Calculated properties

outward diffusion of O at the Al-terminated Al3Ta(110) surface (the most weakly bound atom of an adsorbed layer of 10.0 O atoms/nm² (7 per cell), with the others left on the surface, from its most stable site 2.15 to 5 Å deep to that up to 2.15 Å deep) was studied in r2SCAN+rVV10 on rescaled rev-vdW-DF2 geometries (remark: not checked against measurements), where its overall barrier (without zero-point energy) equals 0.22 eV.
Within ωB97M-V//ωB97X-D3(BJ), the gas-phase DEA channel AlH2(OH) + e⁻ → AlH2 + OH⁻ (remark: not checked against measurements) is found to have a thermochemical threshold energy at 0 K of 3.88 eV.
The initial uptake of methoxo(methyl)bis(methylcyclopentadienyl)hafnium with no inhibitor on clean Cu(111) compared with amorphous SiO2 with an OH density of 4.1 nm⁻² (precursor supplied at 10 Pa) was studied in transition-state theory on optB88-vdW//r2SCAN+rVV10 (no better than guessing on published processes) (remark: r2SCAN+rVV10 missed its lab check on sticking probabilities; first steps on ideal surfaces, not a film's selectivity; one patch of a glass that a learned potential made; the limits are for a further step that takes 1 s or no time; the reference surface relaxed to a lower form; the slab has a lower form; this approach missed its lab check on selectivity; uptake on Cu(111) may be too high), where its lower limit of log10 of the uptake rate on Cu(111) over that on SiO2 (150 °C) equals -10.3, its lower limit of log10 of the uptake rate on Cu(111) over that on SiO2 (250 °C) equals -9.7, its lower limit of log10 of the uptake rate on Cu(111) over that on SiO2 (350 °C) equals -9.2, its upper limit of log10 of the uptake rate on Cu(111) over that on SiO2 (150 °C) equals -2.1, its upper limit of log10 of the uptake rate on Cu(111) over that on SiO2 (250 °C) equals -3.1 and its upper limit of log10 of the uptake rate on Cu(111) over that on SiO2 (350 °C) equals -3.6.
Within DFT (r2SCAN), La-doped polar orthorhombic ZrO2 (Pca2₁) with La on 6.25% of cation sites, compensating vacancies on 1.56% of O sites, and the dopants filling adjacent cation planes normal to b in turn (zero external stress, Zr30La2O63 periodic cell, one domain, index 1 for the long axis and 3 for the polar axis, pointing along P relative to fluorite) (remark: not checked against measurements) is found to have a piezoelectric constant e33 of -1.54 C/m², a piezoelectric constant e31 of -2.09 C/m², a piezoelectric constant e32 of -1.74 C/m², a piezoelectric constant e15 of -0.45 C/m² and a piezoelectric constant e24 of 0.67 C/m².
N2 on an otherwise clean W(110) surface (adsorbed without dissociation, 0.88/nm²) was studied in r2SCAN+rVV10, where its net Bader charge on the adsorbate equals -1.63 e and its work function change on adsorption equals 0.00 eV.
Within HSE06-D3(BJ)//r2SCAN+rVV10, a neutral C atom on Si's site in chlorine-passivated silicon (001) surface with 2×1 periodicity (2.36 nm² slab cell) (remark: r2SCAN+rVV10 missed its lab check) is found to have a segregation energy from the ninth atomic layer to the top atomic layer (negative if favourable) of 0.77 eV, a segregation energy from the ninth atomic layer to the second atomic layer (negative if favourable) of -0.53 eV, a segregation energy from the ninth atomic layer to the third atomic layer (between the dimer rows) (negative if favourable) of 0.41 eV, a segregation energy from the ninth atomic layer to the third atomic layer (under a dimer row) (negative if favourable) of -0.49 eV, a segregation energy from the ninth atomic layer to the fourth atomic layer (between the dimer rows) (negative if favourable) of 0.28 eV and a segregation energy from the ninth atomic layer to the fourth atomic layer (under a dimer row) (negative if favourable) of -0.44 eV.
Within r2SCAN + spin-orbit coupling, Na2In [C2221] (r2SCAN structure, axes a < c < b) (remark: its Fermi surface is small, so slight doping could change this greatly) is found to have a mean Fermi velocity of 3.75 ×10⁵ m/s.
A full inhibitor layer of 1-hexyne (bound by BuCCH + H* → C6H11*) on amorphous SiO2 with 4.1 OH per nm² (1.45 nm² cell, 3.4 molecules per nm²) was studied in r2SCAN+rVV10 (remark: one patch of a glass that a learned potential made; the slab has a lower form; this layer may not form), where its mean length of the C-O bonds to the surface equals 1.38 Å, its mean Bader charge of a molecule's largest adsorbed fragment equals 0.62 e and its change in the cell's dipole moment from the uninhibited surface (positive if its positive end points outward) equals 0.65 e Å.
Within PBEsol ΔSCF on r2SCAN+rVV10 geometries, a Cl atom (in Cl3Si; bonded to Si, and to Si of the surface) of reacted SiCl4 (split into Cl3Si (on N and Si) and Cl (on Si)) on clean β-Si3N4(0001) surface (coverage = 0.67/nm2) (remark: its lab check passed, but had no case like this; the surface is metastable, as it has a lower form; other products may be lower) is found to have a core-level Cl 2p3/2 binding energy (from the vacuum level of the adsorbate-free surface, calibrated to one measured line) of 206.57 eV.
the gas-phase dissociative electron attachment e⁻ + SiMe3(O2CH) → SiMe2(O2CH)⁻ (rearranged) + CH3 was studied in PBE0-D3(BJ)//ωB97X-D3(BJ) (remark: not checked against measurements), where its thermochemical threshold energy at 0 K equals 2.45 eV.
Within ωB97M-V//ωB97X-D3(BJ), the gas-phase ion-pair formation e⁻ + ReI4 → ReI3⁺ + I⁻ + e⁻ (remark: not checked against measurements) is found to have a thermochemical threshold energy at 0 K of 6.86 eV.
Within r2SCAN+rVV10, Hf0.5Zr0.5O2, o-phase, Pbca, antipolar (-2% biaxial strain relative to the polar phase's (111) plane, lowest-energy orientation for this phase, one Hf16Zr16O64 SQS cell) is found to have a volume per cation site of 32.57 Å³ and a mean in-plane stress (positive if tensile) of -8.1 GPa.
Within DFT (r2SCAN), an O atom (bonded to 1 In, 1 Ga and 1 Zn; 3.08 Å from the defect) at an O vacancy holding one H (charge -1; as H on metal; the missing O was bonded to 1 In and 3 Zn; nearest metals Zn at 1.7 Å, Zn at 1.9 Å, Zn at 2.6 Å, In at 3.1 Å and Ga at 3.3 Å) in amorphous InGaZnO4 (remark: such values missed their lab check; a learned potential made the glass; metals trap two of the electrons, and in HSE06 such forms are almost never as stable as charge +1) is found to have a quadrupole coupling C_Q of ¹⁷O of 4.89 MHz and a field-gradient asymmetry η of 0.34.
orthorhombic Sn7La3 [Cmmm] (geometry optimized at the r²SCAN level, axis convention a < c < b) was studied in hybrid DFT (HSE06), where its mean Fermi velocity equals 6.97 ×10⁵ m/s.
Within rev-vdW-DF2, CHCHCHCHCCH on Al-terminated θ-CuAl2(001) (remark: this method missed its lab check) is found to have a formation energy (against CH4(g) and H2(g)) of 6.14 eV.
Within ωB97X-D3(BJ), gaseous Si(OH) (name: hydroxosilicon) is found to have a Hirshfeld charge on the Si atom of 0.13 e, a Hirshfeld charge on the hydroxo ligand of -0.13 e, a Hirshfeld spin population on the Si atom of 0.91 and a Hirshfeld spin population on the hydroxo ligand of 0.09.